First-principles data

According to HSE06, a neutral K vacancy defect (VK) (14-fold site) in rhombohedral Cu3K3As2 [R-3m] (32-atom supercell, referenced to the pure elements) (remark: doubtful: it includes the strain energy of another functional's geometry) has a defect formation enthalpy ΔH_f of 2.07 eV.
According to PBEsol, a neutral Rh vacancy defect (VRh) (site 1 of 3) in orthorhombic Rh8Sr3B6 [Fmmm] (34-atom supercell, referenced to the pure elements) has a defect formation enthalpy ΔH_f of 3.43 eV.
At the HSE06 level, a neutral Lu vacancy in LuCrO4 [I41/amd] (36-atom cell, from the pure elements) (remark: doubtful: it includes the strain energy of another functional's geometry) shows a defect formation enthalpy ΔH_f of 10.37 eV.
At the PBEsol level, a neutral Hf antisite on the Fe site (Hf_Fe) in rhombohedral FeV3Hf2 [R-3m] (24-atom supercell, referenced to the pure elements) shows a defect formation enthalpy ΔH_f of 2.15 eV.
According to MS-B86bl, a neutral Sn antisite on the Ag site (SnAg) in cubic SnAuAg [F-43m] (24-atom supercell, referenced to the pure elements) has a defect formation enthalpy ΔH_f of -0.44 eV.
According to HSE06, a neutral Si vacancy defect (VSi) (site 2 of 8) in orthorhombic GeSi8C [Imm2] (50-atom supercell, referenced to the pure elements) (remark: doubtful: it includes the strain energy of another functional's geometry) has a defect formation enthalpy ΔH_f of 2.09 eV.
At the MACE-MPA-0 (machine-learned potential) level, a neutral Si vacancy in CaNi3Si2 [P6/mmm] (36-atom cell, from the pure elements) shows a defect formation enthalpy ΔH_f of 2.07 eV.
According to HSE06+D3(BJ), a neutral Zr self-interstitial (Zr_i) in trigonal ordered Hf0.8Zr0.2S2 [P-3m1] (60-atom supercell, referenced to the pure elements) (remark: doubtful: it includes the strain energy of another functional's geometry) has a defect formation enthalpy ΔH_f of -1.52 eV.